DFT results

formula & space group & case & theory & enthalpy of formation [eV atom⁻¹] \\
\hline
potassium lead oxide K$_{2}$Pb$_{3}$O$_{4}$ & P1, triclinic & - & r2SCAN & -1.33 \\
B$_{6}$Ba$_{3}$Ca$_{2}$N$_{12}$Na$_{2}$Sr$_{3}$ & R$\bar{3}$m, rhombohedral & - & HSE06 & -1.06 \\
Ag$_{2}$CdGeS$_{4}$ & Pna2$_{1}$, orthorhombic & - & r2SCANh & -0.48 \\
Hf2Si2AsTe & Pmna & - & r2SCAN & -0.73 \\
lithium copper oxide LiCuO$_{2}$ & P2$_{1}$/c, monoclinic & - & r2SCAN+U & -1.24 \\
TiSi11N16 & Pm & - & HSE06 & -1.18 \\
lithium lead zinc sulfide Li$_{2}$PbZnS$_{4}$ & I$\bar{4}$, tetragonal & - & r2SCAN+rVV10 & -0.90 \\
Ta3Nb2S2 & I4/mmm & - & r2SCAN & -0.67 \\
niobium aluminum carbide Nb$_{4}$AlC$_{3}$ & P6$_{3}$/mmc, hexagonal & - & r2SCAN & -0.65 \\
uranium aluminum boride UAl$_{26}$B$_{54}$ & P6/mmm, hexagonal & spin-paired calculation & r2SCAN & -0.03 \\
BaMn2AsN & Cmcm & - & r2SCAN & -0.80 \\
Hf$_{6}$K$_{2}$N$_{3}$S$_{6}$ & P$\bar{3}$1m, trigonal & - & r2SCAN & -1.78 \\
Li$_{3}$O$_{6}$SbZn$_{2}$ & C2/m, monoclinic & - & r2SCAN & -1.88 \\
intermetallic IrPb & P6$_{3}$/mmc, hexagonal & - & PBEsol & 0.30 \\
lithium scandium selenide LiScSe$_{2}$ & R$\bar{3}$m, rhombohedral & - & r2SCAN+rVV10 & -1.84 \\
hafnium telluride Hf$_{5}$Te$_{3}$ & P6$_{3}$/mcm, hexagonal & - & r2SCAN & -0.30 \\